Calculated properties

an isolated pair of neutral Co and Zr atoms, lowest electronic state found, head-on collision, by centre-of-mass energy
functional: scalar-relativistic PBE0
remark: not checked against measurements
minimum internuclear distance at a collision energy of 1000 eV: 0.594 Å
minimum internuclear distance at a collision energy of 3000 eV: 0.4142 Å

boron–antimony neutral-atom pair in isolation, energies in the center-of-mass system, collision at zero impact parameter, lowest state found
functional: scalar-relativistic Hartree-Fock
remark: not checked against measurements
minimum internuclear distance at a collision energy of 1 eV: 1.717 Å
minimum internuclear distance at a collision energy of 3 eV: 1.607 Å
minimum internuclear distance at a collision energy of 10 eV: 1.391 Å
minimum internuclear distance at a collision energy of 30 eV: 1.132 Å
minimum internuclear distance at a collision energy of 100 eV: 0.841 Å
minimum internuclear distance at a collision energy of 300 eV: 0.618 Å

helium–argon neutral-atom pair in isolation, energies in the center-of-mass system, collision at zero impact parameter, lowest state found
functional: scalar-relativistic LDA
remark: the same calculation in r2SCAN missed its lab check on noble gases' repulsion below 80 eV
minimum internuclear distance at a collision energy of 1000 eV: 0.1904 Å
minimum internuclear distance at a collision energy of 3000 eV: 0.0963 Å

an isolated pair of neutral F and Ir atoms, lowest electronic state found, head-on collision, by centre-of-mass energy
functional: scalar-relativistic CCSD(T)
remark: not checked against measurements; lacks spin-orbit coupling, which matters here
minimum internuclear distance at a collision energy of 1 eV: 1.434 Å
minimum internuclear distance at a collision energy of 3 eV: 1.385 Å
minimum internuclear distance at a collision energy of 10 eV: 1.278 Å
minimum internuclear distance at a collision energy of 30 eV: 1.124 Å
minimum internuclear distance at a collision energy of 100 eV: 0.906 Å
minimum internuclear distance at a collision energy of 300 eV: 0.703 Å

an isolated pair of neutral Hf and Ta atoms, lowest electronic state found, head-on collision, by centre-of-mass energy
functional: scalar-relativistic r2SCAN
remark: not checked against measurements
minimum internuclear distance at a collision energy of 300 eV: 0.969 Å
minimum internuclear distance at a collision energy of 1000 eV: 0.749 Å
minimum internuclear distance at a collision energy of 3000 eV: 0.572 Å

an isolated pair of neutral Se and Lu atoms, lowest electronic state found, head-on collision, by centre-of-mass energy
functional: scalar-relativistic PBE0
remark: not checked against measurements
minimum internuclear distance at a collision energy of 1000 eV: 0.669 Å
minimum internuclear distance at a collision energy of 3000 eV: 0.4922 Å

chromium–osmium neutral-atom pair in isolation, energies in the center-of-mass system, collision at zero impact parameter, lowest state found
functional: scalar-relativistic CCSD(T)
remark: not checked against measurements; lacks spin-orbit coupling, which matters here
minimum internuclear distance at a collision energy of 30 eV: 1.258 Å
minimum internuclear distance at a collision energy of 100 eV: 1.047 Å

hydrogen–osmium neutral-atom pair in isolation, energies in the center-of-mass system, collision at zero impact parameter, lowest state found
functional: scalar-relativistic Hartree-Fock
remark: not checked against measurements; lacks spin-orbit coupling, which matters here
minimum internuclear distance at a collision energy of 1 eV: 1.226 Å
minimum internuclear distance at a collision energy of 3 eV: 1.136 Å
minimum internuclear distance at a collision energy of 10 eV: 0.961 Å
minimum internuclear distance at a collision energy of 30 eV: 0.764 Å
minimum internuclear distance at a collision energy of 100 eV: 0.548 Å

chlorine–chromium neutral-atom pair in isolation, energies in the center-of-mass system, collision at zero impact parameter, lowest state found
functional: scalar-relativistic LDA
remark: not checked against measurements
minimum internuclear distance at a collision energy of 1 eV: 1.574 Å
minimum internuclear distance at a collision energy of 3 eV: 1.515 Å
minimum internuclear distance at a collision energy of 10 eV: 1.374 Å
minimum internuclear distance at a collision energy of 30 eV: 1.169 Å
minimum internuclear distance at a collision energy of 100 eV: 0.905 Å
minimum internuclear distance at a collision energy of 300 eV: 0.696 Å

magnesium–scandium neutral-atom pair in isolation, energies in the center-of-mass system, collision at zero impact parameter, lowest state found
functional: scalar-relativistic PBE0
remark: not checked against measurements
minimum internuclear distance at a collision energy of 1000 eV: 0.4187 Å
minimum internuclear distance at a collision energy of 3000 eV: 0.2595 Å

magnesium–palladium neutral-atom pair in isolation, energies in the center-of-mass system, collision at zero impact parameter, lowest state found
functional: scalar-relativistic PBE0
remark: not checked against measurements
minimum internuclear distance at a collision energy of 1 eV: 1.787 Å
minimum internuclear distance at a collision energy of 3 eV: 1.669 Å
minimum internuclear distance at a collision energy of 10 eV: 1.466 Å
minimum internuclear distance at a collision energy of 30 eV: 1.243 Å
minimum internuclear distance at a collision energy of 100 eV: 0.985 Å
minimum internuclear distance at a collision energy of 300 eV: 0.740 Å

carbon–manganese neutral-atom pair in isolation, energies in the center-of-mass system, collision at zero impact parameter, lowest state found
functional: scalar-relativistic PBE0
remark: not checked against measurements
minimum internuclear distance at a collision energy of 1 eV: 1.222 Å
minimum internuclear distance at a collision energy of 3 eV: 1.165 Å
minimum internuclear distance at a collision energy of 10 eV: 1.045 Å
minimum internuclear distance at a collision energy of 30 eV: 0.889 Å
minimum internuclear distance at a collision energy of 100 eV: 0.698 Å
minimum internuclear distance at a collision energy of 300 eV: 0.520 Å

sulfur–nickel neutral-atom pair in isolation, energies in the center-of-mass system, collision at zero impact parameter, lowest state found
functional: scalar-relativistic Hartree-Fock
remark: not checked against measurements
minimum internuclear distance at a collision energy of 1000 eV: 0.4747 Å
minimum internuclear distance at a collision energy of 3000 eV: 0.3188 Å

potassium–ruthenium neutral-atom pair in isolation, energies in the center-of-mass system, collision at zero impact parameter, lowest state found
functional: scalar-relativistic Hartree-Fock
remark: not checked against measurements
minimum internuclear distance at a collision energy of 1 eV: 2.477 Å
minimum internuclear distance at a collision energy of 3 eV: 2.074 Å
minimum internuclear distance at a collision energy of 10 eV: 1.657 Å
minimum internuclear distance at a collision energy of 30 eV: 1.351 Å
minimum internuclear distance at a collision energy of 100 eV: 1.042 Å
minimum internuclear distance at a collision energy of 300 eV: 0.808 Å

an isolated pair of neutral Y and Ba atoms, lowest electronic state found, head-on collision, by centre-of-mass energy
functional: scalar-relativistic MP2
remark: not checked against measurements; less sure, as one determinant describes the pair poorly
minimum internuclear distance at a collision energy of 3 eV: 2.249 Å

boron–silver neutral-atom pair in isolation, energies in the center-of-mass system, collision at zero impact parameter, lowest state found
functional: scalar-relativistic LDA
remark: not checked against measurements
minimum internuclear distance at a collision energy of 1000 eV: 0.3874 Å
minimum internuclear distance at a collision energy of 3000 eV: 0.2468 Å